Computed values

The reaction H(g) → H(surface) on Ag(111) surface carrying 13.9 adsorbed hydrogen atoms per nm², with no termination before adsorption (0.86 nm² supercell) was studied in RPBE//r2SCAN+rVV10 (remark: r2SCAN+rVV10 missed its lab check), where its mean reaction energy (from zero up to this coverage) equals -1.85 eV.
Within r2SCAN on r2SCAN+rVV10 geometries, a C atom (in C2H5Ga; bonded to 3 H and C) of the adsorbed product of the step O-H* + O-GaEt2* → (O)2GaEt* + C2H6 (earlier: GaEt3 binds at O-H and loses Et as C2H6) on non-crystalline InGaZnO<sub>4</sub> carrying 6.9 OH per nm² of surface (surface concentration Γ = 0.86 nm⁻²) (remark: one small patch, and a learned potential made the glass; the surface is metastable, as it has a lower form; the product may have lower forms) is found to have a Bader charge of C (ground state) of 0.01 e, a Bader charge of C (with the core hole, counting its charge) of -1.08 e and an adsorbate's gain of Bader electrons with the core hole (which overstates the charge transfer) of 0.15.
A substitutional B impurity at the Al site complexed with a substitutional B impurity at the Al site in wurtzite AlN (P6<sub>3</sub>mc) (charge -1, spin 1/2, about C1 symmetry, nucleus: B with 4 N at 1.52 to 1.72 Å, part of the defect, 3.79 Å from the atom with the most spin) was studied in DD-PBE0 on HSE06 geometries (remark: this charge is never the stable one), where its isotropic ¹¹B hyperfine coupling a equals -0.14 MHz, its axial ¹¹B hyperfine coupling b (A∥ = a + 2b) equals 0.27 MHz, its quadrupole coupling eQVzz/h of ¹¹B equals -1.38 MHz and its net spin on the atom (in its Voronoi cell) equals 0.000 electrons.
Within RPBE, Cu (fcc) sigma-3 (112)[1-10] symmetric tilt grain boundary containing Ge (1 solute atom per 0.63 nm²) (remark: only its sign in r2SCAN was checked against measurements) is found to have a Rice-Wang change in the work of separation per solute atom (negative if embrittling) (solute at its most stable site on either fracture surface) of -0.60 eV.
Within r2SCAN+rVV10//rev-vdW-DF2, MoCl<sub>4</sub>(a) + Si(a) → MoCl<sub>3</sub>(a) + SiCl(a) on Mo<sub>5</sub>Si<sub>3</sub>(110) (Si-terminated) (remark: the same calculation in rev-vdW-DF2 missed its lab check; a bond is so stretched that an adsorbate may be little more than its pieces; the barrier may be far too high, as the path may not begin at the reactant's lowest pose; the path may not begin at the reactant's pose) is found to have an activation barrier from the separately adsorbed reactants of 0.94 eV.
Within rev-vdW-DF2, the reaction Ta(NH2)(Cp)* → TaCp(NH)* + H* on N-terminated ε-TaN(10-11) (remark: the barrier may be too low, as DFT didn't follow the whole path) is found to have a N-H distance in the transition state (breaking bond) of 1.38 Å, a magnitude of the transition state's imaginary frequency (rigid slab) of 1299 cm-1, a net Bader charge on the adsorbate in the transition state of -0.13 e and a zero-point correction to the forward barrier of -0.14 eV.
Within rev-vdW-DF2, an adlayer of vtms on Al/Cu-terminated η2-CuAl(001) (axes b < c < a) (1.23 nm² cell, vtms: vinyltrimethylsilane, SiC5H12) is found to have a work function (0.8 per nm²) of 4.26 eV, a mean Bader charge per adsorbate (0.8 per nm²) of -1.35 e, a work function (1.6 per nm²) of 4.34 eV, a mean Bader charge per adsorbate (1.6 per nm²) of -1.33 e, a work function (2.4 per nm²) of 4.41 eV and a mean Bader charge per adsorbate (2.4 per nm²) of -1.32 e.
Within RPBE//rev-vdW-DF2, the reaction HCOOH* → CHOH* + O* on Ir(211) precovered with 12.8 F per nm² (1.09 nm² cell) (remark: not checked against measurements; the layer rearranges into a higher form than its reference, and a lower one may exist) is found to have a reaction energy (each species adsorbed separately) of 0.68 eV.